crystal  space group  case  method  remark  result
Si₃N₄ (amorphous, surface NH₂: 4.3 nm⁻², surface NH: 4.3 nm⁻²)  -  etch step (*N)3Si(OH) + H2O(g) → (*N)2Si(OH)2 + *NH (H2O breaking the Si-N back bond), at the Si atom initially bonded to one O (1.65 Å) and three N (1.74, 1.75, 1.77 Å), 1.77 Å bond cleaved, 1.16 nm² surface cell  HSE06-D3(BJ)//r2SCAN+rVV10  one patch of a glass that a learned potential made; one site of one small amorphous model; the surface is metastable, as it has a lower form  calculated thin-slab energy gap before the reaction step, taking surface states into account 4.47 eV; vacuum-referenced highest occupied eigenvalue of the slab prior to the step -5.33 eV; slab conduction band minimum (CBM) including surface states, relative to vacuum, before reaction -0.86 eV; calculated Eg of the thin slab at the TS, surface states included 4.59 eV
reaction Ru(cod)(CO)3* → Ru(CO)3* + cod* on Ru(0001) precovered with 7.5 NH per nm²  -  1.59 nm² cell, cod: 1,5-cyclooctadiene  optB88-vdW//rev-vdW-DF2  the same calculation in rev-vdW-DF2 missed its lab check on clean surfaces' barriers; the layer has a lower arrangement that the search missed; only an estimate, as no saddle converged  transition-state energy referenced to the vapor-phase reactant -0.83 eV; ΔETS relative to the clean surface (gas-phase reference for both) 0.88 eV
amorphous In-Ga-Zn-O (In:Ga:Zn = 1:4:1)  -  In atom (neighbours O at 2.04, 2.07, 2.08 and 2.08 Å; nearest metal Ga at 3.37 Å; 4.01 Å from the defect) at an O vacancy with one H 2.2 Å away (charge 0; as H on metal; the missing O was bonded to 3 Ga; the metals nearest to the vacant site are Ga at 1.6 Å, Ga at 1.7 Å, Ga at 2.4 Å, Ga at 3.7 Å and Ga at 3.7 Å)  LAK on r2SCAN geometries  not checked against measurements; a learned potential made the glass; the isotropic part lacks core polarization; this form is never the stable one in HSE06  isotropic ¹¹⁵In HFCC 10.0 MHz; ¹¹⁵In hyperfine coupling tensor principal component (smallest in magnitude) 9.8 MHz; A_mid(¹¹⁵In) (hyperfine principal value of intermediate magnitude) 10.0 MHz; largest-magnitude eigenvalue of the In-115 hyperfine matrix 10.3 MHz
bare TiC(100) surface  -  ordered monolayer of the carboxylic acid C13H26O2 (R-COOH → RCOO* + ½ H2, R = dodecyl), 2-molecule cell, 4.29 molecules/nm²  rev-vdW-DF2  this kind of calculation missed its lab check  monolayer thickness (top atom of the uncoated surface to top atom of the molecules, excluding H) 14.6 angstrom
amorphous In-Ga-Zn-O (In:Ga:Zn = 4:2:3)  -  O atom (neighbours Ga at 1.96 Å (which has 4 O), Zn at 2.00 Å (4 O), Ga at 2.01 Å (5 O), In at 2.40 Å (6 O)), pristine, quenched model 5, 1 eV broadening, energies calibrated against the measured ZnO peak  r2SCAN with half a core hole  not checked against measurements; a learned potential made the glass  O K-edge XANES peak height (absolute cross section, peak 1 of 2) 1.30 Mb; cross section at the 2nd of 2 maxima in the O K-edge NEXAFS 1.15 Mb
cubic yttrium sesquioxide  -  nickel incorporated on the yttrium sublattice (NiY), Y sublattice position coordinated by 6 O atoms, mean separation 2.28 Å, total spin magnetization 1 μB (charge state +2), 0 μB (charge state +1), metastable state of the +2 defect  HSE06  the same atoms are lower as another defect; such values missed their lab check  ħΩ (charge +2, +2/+1 configuration coordinate) 30 meV; Franck–Condon relaxation energy in charge state +1 after a vertical transition from charge state +2 1.38 eV; Huang–Rhys factor in charge state +1, starting from the geometry of charge state +2 37; ħΩ (charge +1, +2/+1 configuration coordinate) 33 meV; 0 K emission peak width (FWHM) for capture of a CBM electron by the +2 charge state 0.60 eV
monoclinic zirconium(IV) oxide  P2₁/c  yttrium–yttrium defect pair (YZr–YZr), most stable configuration of each charge state  HSE06  the pair may not be bound; not checked against measurements  Ω_rel for q = -2 with EF at the valence-band maximum 13.4 Å³; relaxation volume for q = -2, EF at the CBM 14.6 Å³; dE_f/dε_∥ ((001) biaxial strain, tension positive, charge state -2, EF = E_VBM) -303 meV/%; strain sensitivity of the charged-state formation energy at the VBM, q = -2, uniaxial tensile stress along [100], signed per unit tensile strain -143 meV/%
the reaction PH2* → PH* + H* on Al-terminated Ni2Al3(10-11)  -  -  r2SCAN+rVV10//rev-vdW-DF2  not checked against measurements  ΔrE for separately adsorbed species -0.48 eV
hydroxylated anatase TiO₂ (001) facet with 4.7 singly coordinated OH groups per nm²  -  C atom (in C8H19O3Ti; bonded to O and 3 C; one of 2 alike) of the adsorbed product of the step O-Ti(OtBu)3* + H2O → O-Ti(OH)(OtBu)2* + tBuOH (earlier: Ti(OtBu)4 binds at O-H and loses OtBu as tBuOH), coverage 0.78 × 10¹⁴ cm⁻²  r2SCAN ΔSCF on r2SCAN+rVV10 geometries  its lab check passed, but had no case like this; the real surface's full reconstruction is left out; the product may have lower forms  EB(C 1s) (adsorbate-free surface E_vac = 0, calibrated to one experimental line) 291.91 eV
Pt(111)/w-Al₀.₆₇Sc₀.₃₃N(0001)/Pt(111) capacitor in short circuit  -  8 cation planes thick, ordered alloy with zigzag chains of the rarer cation, fcc Pt strained to fit the film, single domain, with In in place of all the outermost cations at its top interface, polarized away from the top interface  RPBE on r2SCAN+rVV10 geometries  not checked against measurements; an interface reacted  change in electron barrier height at the top interface relative to the stoichiometric interface 0.57 eV
C_i at the NiAl(110)/w-AlN(0001̄) (N-terminated) commensurate interface  -  most stable interstitial site that displaces no host atom, one solute atom per 0.93 nm², matched at 8:11 surface cells, rotated by 12.4°, AlN strained by 3.7% and -2.7%  r2SCAN  not checked against measurements; an idealized interface, with no sites tried inside the AlN  ΔE for moving the solute from an interstitial site in bulk NiAl to the segregation site (negative = downhill) -1.88 eV
gaseous MnCp(CO)2(CNMe)  -  name: dicarbonyl(cyclopentadienyl)(methyl isocyanide)manganese  ωB97X-D3(BJ)  -  shortest central atom–ligand distance d(Mn–C) 1.789 angstrom; longest Mn–C distance from the central atom to a ligand 2.146 angstrom; smallest C–Mn–C valence angle 92 deg; largest C–Mn–C bond angle 93 deg; smallest C–Mn–Cp(centroid) angle 123 deg; largest C–Mn–cyclopentadienyl angle 124 deg
β-gallium sesquioxide  C2/m  hafnium–vacancy defect pair (HfGa–VO), on a 6-coordinated Ga (⟨Ga–O⟩ = 2.00 Å) and a 4-coordinated O (⟨O–Ga⟩ = 2.01 Å), M = 1 μB (q = +2) and 0 μB (q = +1), metastable structure at q = +2, +1  HISS  one charge is never the lowest (negative U); the pair isn't bound at some charges; such values missed their lab check  Franck–Condon relaxation energy in charge state +2 after a vertical transition from charge state +1 1.35 eV; Huang–Rhys factor in charge state +2, starting from the geometry of charge state +1 49; ħΩ (charge +2, +2/+1 configuration coordinate) 23 meV; Franck–Condon relaxation energy in charge state +1 after a vertical transition from charge state +2 1.37 eV; Huang–Rhys factor in charge state +1, starting from the geometry of charge state +2 43; ħΩ (charge +1, +2/+1 configuration coordinate) 27 meV
La,H-codoped polar orthorhombic Hf₀.₅Zr₀.₅O₂ (Pca2₁) with La on 3.12% of cation sites and H on 1.56% of anion sites  -  fully relaxed Zr₁₆Hf₁₅LaO₆₃H supercell, one special quasi-random structure  r2SCAN  -  average clamped static dielectric constant 23.9; long-axis (a) static dielectric constant, strain-clamped 20.7; clamped static relative permittivity along b 25.9; low-frequency dielectric constant along [001], the polar axis, at constant strain 25.3
bare AlN(101̄0) surface  -  band of the antisymmetric C-H stretch of CH3 bonded to N (the highest in wavenumber of 3 such; one mode per cell) at the reacting site after the step Hf(NMe2)4 → Hf(NMe2)3* + NMe2*, lateral cell size 0.9 nm²  PBEsol  the product may have lower forms  harmonic wavenumber 2995 cm⁻¹
α-quartz silicon(IV) oxide  P3₂21  carbon–gallium defect pair (CO–GaSi), most stable configuration of each charge state  HSE06  the supercell may bias an open shell's anisotropy; not checked against measurements  hydrostatic strain-induced shift in formation energy for charge state q = 0 at ΔV/V = -1.5% -15 meV; hydrostatic strain-induced shift in formation energy for charge state q = 0 at ΔV/V = +1.5% 30 meV; formation energy at -2% (001) biaxial strain relative to the unstrained crystal, q = 0 -220 meV; formation energy at +2% (001) biaxial strain relative to the unstrained crystal, q = 0 328 meV; change in defect formation energy at -1% strain under uniaxial stress along [100] for charge state 0, most favorable orientation -149 meV; change in defect formation energy at +1% strain under uniaxial stress along [100] for charge state 0, most favorable orientation -24 meV
diamond cubic elemental silicon  -  zinc–chromium defect pair (Zn_{Si}–Crᵢ), charge +1, spin 3/2, about C3v symmetry, nucleus: Cr with 1 Zn at 2.45 Å and 9 Si at 2.57 to 2.87 Å, part of the defect and with the most spin  HSE06  transition-metal guests' couplings missed their lab check; may be spin-contaminated; the orbital term is left out, and may be large  ⁵³Cr principal hyperfine coupling constant (smallest in magnitude) 16.0 MHz; second-strongest principal component of the chromium-53 hyperfine interaction 16.0 MHz; ⁵³Cr principal hyperfine coupling constant (largest in magnitude) 20.5 MHz; core contribution to the hyperfine constant A_iso(⁵³Cr) 64.8 MHz
SiHCl₃ adsorbed on Co/Si-terminated CoSi(100) precovered with 3.2 Me-amd per nm²  -  1.56 nm² cell, Me-amd: N,N'-dimethylacetamidinate  r2SCAN+rVV10//rev-vdW-DF2  the same calculation in rev-vdW-DF2 missed its lab check on clean surfaces; a pose with a barely broken bond is lower; an adsorbed state may be short-lived; it may split as it lands; the layer has a lower arrangement that the search missed; the slab's lower magnetic state isn't used; the clean surface's cell may differ in width; it binds differently on the clean surface  adsorption energy relative to that on the clean surface (positive = destabilized) 0.67 eV
alpha-aluminum(III) oxide  R3̄c  calcium–nitrogen defect pair (CaAl–NO), charge +1, spin 1/2, about C1 symmetry, nucleus: Al with 6 O at 1.80 to 2.03 Å, 3.47 Å from the atom with the most spin  PBEsol on HSE06 geometries  this charge is never the stable one  quadrupole coupling constant CQ(²⁷Al) -4.51 MHz; net spin within the atom's Voronoi cell 0.003 electrons
HfZrO4  Pc  Sr on Hf's site next to interstitial H, an ordered alloy, in its lowest form at each charge  HSE06  not checked against measurements  minimum principal component of the elastic dipole tensor, charge state -1, Fermi level at the valence band maximum (positive for expansion) 15.6 eV; elastic dipole tensor, middle principal component, q = -1, EF at VBM, positive if the defect expands the lattice 22.2 eV; highest principal component of the elastic dipole tensor, P_max (charge state -1, Fermi level at the valence band maximum, positive for expansion of the host) 23.1 eV
amorphous In-Ga-Zn oxide (In:Ga:Zn = 3:2:1)  -  O atom (bonded to 2 In and 1 Ga at 1.85 to 2.17 Å), defect-free, quenched sample 6  r2SCAN  such values missed their lab check; a learned potential made the glass  ¹⁷O quadrupolar coupling constant C_Q 5.03 MHz; EFG tensor asymmetry 0.55
substitutional N at the O site in an amorphous SiO₂ stack between TaN(001) electrodes with 4.0 extra O/nm²  -  9.5 angstrom from the electrode's outer atomic plane at interface no. 1, inside non-crystalline SiO₂, bonding partners 2 Si, 8.0×10¹³ per square centimetre  HSE06  one site in one model; not checked against measurements  E_form (EF = electrode Fermi level, μ referenced to molecular N₂ and O₂) 5.25 eV
TiSi₂O₆ in non-crystalline form  -  one NO molecule, energetically preferred site in one glass model, centered 2.93 Å from the nearest atom of the unperturbed network, closest approach N–Ti at 2.46 Å  PBE0-D3(BJ) on r2SCAN+rVV10 geometries  not checked against measurements; a learned potential made the glass; the search can miss sites where the gas takes an electron or reacts  solution energy E_sol (gas-phase reference, negative = bound) -0.43 eV
indium gallium oxide (amorphous, 3 In per 1 Ga)  -  In atom (neighbours O at 2.03, 2.04, 2.05 and 2.10 Å; nearest metal Ga at 3.14 Å; 2.17 Å from the defect) at an O vacancy (charge +2; the missing O was bonded to 3 In; nearest metals In at 2.2 Å, In at 2.3 Å, In at 2.4 Å, Ga at 3.6 Å and Ga at 3.8 Å)  HSE06 ΔSCF on r2SCAN geometries  not checked against measurements; a learned potential made the glass; includes a lasting rearrangement of the glass; without the cell's charged background, about 0.2 eV higher per unit of positive charge  XPS chemical shift ΔEb of the In 3d level relative to its mean in the defect-free film 0.61 eV